DFT results

When a carbon substitutional on boron neighboring a hydrogen interstitial defect in c-boron nitride (-1 charge state, S = 1/2, symmetry close to Cs) is calculated with PBEsol on HSE06 geometries (remark: this charge is never the stable one), the net unpaired spin on all boron atoms combined is 0.25 electrons, the net unpaired spin on all carbon atoms combined is 0.34 electrons, the net unpaired spin on all hydrogen atoms combined is 0.02 electrons and the net unpaired spin on all nitrogen atoms combined is 0.40 electrons. We ran PBEsol on HSE06 geometries on B on C's site next to O on C's site in C (space group Fd-3m) (charge 0, spin 1/2, about Cs symmetry) and found that its net unpaired spin on all boron atoms combined is 0.00 electrons, its net unpaired spin on all carbon atoms combined is 0.90 electrons and its net unpaired spin on all oxygen atoms combined is 0.10 electrons. We ran DD-PBE0 on HSE06 geometries on B on C's site next to Be on Si's site in 4H-SiC (space group P63mc) (4H polytype, charge -2, spin 1/2, on the hexagonal site of Si and the quasi-cubic site of C, about Cs symmetry) and found that its net unpaired spin on all boron atoms combined is 0.48 electrons, its net unpaired spin on all beryllium atoms combined is 0.16 electrons, its net unpaired spin on all carbon atoms combined is 0.25 electrons and its net unpaired spin on all silicon atoms combined is 0.11 electrons. When B on Mg's site next to Ti on Mg's site in MgO (space group Fm-3m) (charge 0, spin 3/2, about C1 symmetry) is calculated with DD-PBE0 on HSE06 geometries (remark: a state with opposed spins is lower; the ground state is unsure), the net unpaired spin on all boron atoms combined is 0.68 electrons, the net unpaired spin on all magnesium atoms combined is 0.10 electrons, the net unpaired spin on all oxygen atoms combined is 0.52 electrons and the net unpaired spin on all titanium atoms combined is 1.69 electrons.